Calculated properties

According to r2SCAN meta-GGA, YZrN2 in No. 141 has an ω_log of 31.1 meV, an intrinsic London penetration depth calculated with r²SCAN of 42 nm, a r2SCAN superconducting coherence length in the clean limit of 112 nm, a spread of SC gap Δ(k) over the FS, r2SCAN of 37 % and a λ⟨ω²⟩ (r2SCAN) of 925 meV².